Computed values

compound; symmetry; system; method; remark; result
gaseous MnO2Cl; -; name: chlorodioxomanganese; binary-encounter-Bethe (BEB) theory on G0W0 levels//ωB97X-D3(BJ); "not checked against measurements; a ground state's spin is unsure"; "electron-impact ionization rate coefficient (Maxwellian electrons, kT = 2 eV) 1e-16 m³/s; electron-impact ionization rate coefficient (Maxwellian electrons, kT = 3 eV) 1.1e-15 m³/s; electron-impact ionization rate coefficient (Maxwellian electrons, kT = 5 eV) 9.1e-15 m³/s; electron-impact ionization rate coefficient (Maxwellian electrons, kT = 10 eV) 5.5e-14 m³/s"
beta-trisilicon tetranitride; -; Rh_Si center, charge +1, no free-carrier scattering, 1e20 defects/cm³, averaged over directions; HSE06 (partly with r2SCAN force constants) + T-matrix and Boltzmann transport; "the same calculation in r2SCAN missed its lab check on dopants that give free carriers; the defect's scattering is probably a little low; may not be converged in the phonon mesh; this method makes the pure crystal's conductivity far too high"; "lattice thermal conductivity at 300 K (free paths limited by boundaries to 20 nm) 16.5 W/(m K); lattice thermal conductivity at 300 K (free paths limited by boundaries to 100 nm) 28.0 W/(m K); lattice thermal conductivity at 300 K (free paths limited by boundaries to 1000 nm) 40.4 W/(m K)"
oxygen interstitial (O_i) in the vicinity of the bixbyite In2O3(001)–amorphous Al2O3 interface; -; 2.7 Å into the amorphous Al2O3 from interface 2, bonded to 1 Al + 1 In + 1 O at charge +2, bonded to 3 Al at charge -2, Fermi level at the VBM of bixbyite In2O3, against O2 molecules; r²SCAN; "one site in one model; not converged with the cell's size; its depth differs with its charge; not checked against measurements"; formation energy (charge +2) -0.33 eV
niobium monoarsenide; #109; free-standing 1.13 nm thick (112) film, 10 atomic layers, unlike faces with the top one Nb-terminated, with 3.2 N atoms/nm² adsorbed in an ordered layer on the top face, 300 K, current along [11-1]; r²SCAN; "not checked against measurements; magnetic here, unlike the bulk, perhaps spuriously; functionals differ widely on its moments; very sensitive to the Fermi level"; "ballistic conductance per width (Fermi level shifted by -0.2 eV) 1.69 G₀/nm; ballistic conductance per width (Fermi level shifted by -0.1 eV) 2.07 G₀/nm; ballistic conductance per width (Fermi level shifted by +0.1 eV) 1.49 G₀/nm; ballistic conductance per width (Fermi level shifted by +0.2 eV) 1.83 G₀/nm"
dinickel silicide; #62; Rh_i center; PBEsol on r2SCAN geometries; "not checked against measurements; it pushes an atom of Ni off its site"; solution energy (against bulk Rh) 2.84 eV
hydroxylated bixbyite In2O3(111) with 3.4 bridging OH/nm²; -; "reaction O-InMe2* + O3 → O-InMe(OOOMe)* (oxidant's insertion; following O-H* + InMe3 → O-InMe2* + CH4; the grafted In is bonded to one O and one OH of the surface), 1.78 nm² cell"; r2SCAN+rVV10; -; zero-point correction to the reaction energy (from the separated reactants to the product) 0.17 eV
Si vacancy with added H near the interface of SiO2 on Si0.75Ge0.25(001) strained to Si; -; 0.9 Å into the Si0.75Ge0.25 from interface 1; r²SCAN; "one site in one model; the defect moves or rebonds away from this site; includes a wider rearrangement of the stack; the passivant doesn't stay bonded at the defect; not checked against measurements"; "binding energy (positive if bound) relative to interstitial H 8.3 Å into the Si0.75Ge0.25 (Fermi level at the VBM of Si0.75Ge0.25) 1.94 eV; binding energy (positive if bound) relative to interstitial H 8.3 Å into the Si0.75Ge0.25 (Fermi level at mid-gap of Si0.75Ge0.25) 2.15 eV; binding energy (positive if bound) relative to interstitial H 8.3 Å into the Si0.75Ge0.25 (Fermi level at the CBM of Si0.75Ge0.25) 1.85 eV"
cubic yttrium(III) oxide; -; (F_O–F_O) defect complex, charge +1, spin 1/2, about C1 symmetry, nucleus: O with 4 Y at 2.22 to 2.33 Å, 4.23 Å from the atom with the most spin; r2SCAN on HSE06 geometries; this charge is never the stable one; "quadrupole coupling eQVzz/h of ¹⁷O -0.71 MHz; net spin on the atom (in its Voronoi cell) 0.043 electrons"